Simulation summary

Formula & Symmetry & Method & Interband ε2 (3 eV) & Interband ε2 (5 eV) \\
\hline
Y5AsP4 & Immm & DFT (r2SCAN) & 9.0 & 8.7 \\